Q: What does optB88-vdW//r2SCAN+rVV10 give for HfCl4 adsorbed on a full inhibitor layer of butanethiol (bound by BuSH → C4H9S* + ½ H2; 6.1 per nm²) on bare W(110) (1.48 nm² cell) (remark: not checked against measurements)?
A: The energy change on adsorption of the intact molecule (negative if bound) is -0.43 eV.